Calculated properties

crystal & symmetry & case & experimental value & theory & remark & ΔH$_{f}$ [eV per atom] \\
\hline
ordered CdS$_{0.5}$Te$_{0.5}$ & R3m & R3m-ordered, unlike-pair fraction 38% & - & BEEF-vdW & - & -0.52 \\
Ba2Zn4Si3GeO14 & Pm & - & - & PBEsol & - & -2.37 \\
MgTiAu$_{4}$ & Cmmm & - & - & LDA & - & -0.53 \\
Pd$_{2}$Cu$_{3}$In$_{2}$ & C2/m & - & - & LDA & doubtful: it includes the strain energy of another functional's geometry & -0.22 \\
LuZn$_{2}$SbO$_{6}$ & R3 & - & - & MACE-MPA-0 (machine-learned potential) & - & -2.16 \\
ordered Sn$_{0.25}$Si$_{0.75}$ & P$\bar{4}$m2 & - & - & MACE-MPA-0 (machine-learned potential) & - & 0.11 \\
Ta5WV4 & P4/mmm & - & - & MACE-MPA-0 (machine-learned potential) & - & -0.01 \\
Au$_{2}$AgSn & P4/mmm & - & - & RPA@r²SCAN & doubtful: it includes the strain energy of another functional's geometry & -0.06 \\
monoclinic Cu$_{6}$Sn$_{5}$ & - & - & formation enthalpy -77.4 kJ/mol (η', 298 K) & r2SCAN & - & 0.02 \\
CaNiGa6 & P4/mmm & - & - & PBEsol & - & -0.39 \\
Mg$_{2}$Zr$_{4}$CN & P$\bar{3}$m1 & - & - & PBEsol & - & -0.75 \\
TiCo$_{5}$Al$_{4}$ & P4/mmm & - & - & LDA & doubtful: it includes the strain energy of another functional's geometry & -0.65 \\
Ca$_{3}$GeSe$_{4}$ & P4/mmm & - & - & MACE-MPA-0 (machine-learned potential) & - & -1.57 \\
NaHSe & P4/nmm & - & NaHSe (II, R-3m): formation enthalpy -27.8 kcal/mol & RPA@r²SCAN & doubtful: it includes the strain energy of another functional's geometry & -0.70 \\
TiTa2VS8 & P2/m & - & - & vdW-DF2 & doubtful: it includes the strain energy of another functional's geometry & -1.17 \\
YRh2GaGe & P4/nmm & - & - & PBEsol & - & -0.89 \\
Ti$_{3}$AlN$_{2}$ MAX phase & - & - & - & PBEsol & - & -1.51 \\
Rh3NiGa2 & P-3m1 & - & - & BEEF-vdW & doubtful: it includes the strain energy of another functional's geometry & -0.47 \\
Zn$_{6}$SnSiNF & F$\bar{4}$3m & - & - & PBEsol & - & 0.16 \\
TaNi$_{3}$ & Pm$\bar{3}$m & - & - & r2SCAN & - & -0.16 \\
C$_{8}$H$_{10}$BrNO & P$\bar{1}$ & - & - & SevenNet-0+D3(BJ) (machine-learned potential) & - & -0.33 \\
Cs$_{2}$WCl$_{4}$I$_{2}$ & I4/mmm & - & - & PBEsol & - & -1.24 \\
Zr$_{2}$TiSn$_{2}$Se$_{10}$ & P3m1 & - & - & optB86b-vdW & doubtful: it includes the strain energy of another functional's geometry & -0.90 \\
K$_{3}$ScH$_{2}$F$_{4}$ & C2/m & - & - & r2SCAN & - & -2.50 \\
BaSrNb4O12 & P2/m & - & - & optB88-vdW & doubtful: it includes the strain energy of another functional's geometry & -3.22 \\
Ga5Al3Te3Se5 & P3m1 & - & - & MACE-MPA-0+D3(BJ) (machine-learned potential) & - & -0.49 \\
Nb2Ti3Si4 & P21/c & - & - & PET-OMAD-S (machine-learned potential) & - & -0.84 \\
RbCrSnSe4 & P1 & P1 order with 56% unlike pairs & - & r2SCAN & - & -0.88 \\
Ba$_{2}$CdS$_{3}$ & P$\bar{3}$m1 & - & - & PBEsol & - & -1.56 \\
Zr$_{3}$TaSe$_{8}$ & P$\bar{3}$m1 & - & - & r²SCAN+rVV10 & - & -1.38 \\
Pb$_{2}$GeZnTe$_{4}$ & Cmmm & - & - & r2SCAN & - & -0.21 \\
FeIr$_{6}$Cu & P4/mmm & - & - & PET-OMat-S (machine-learned potential) & - & 0.07 \\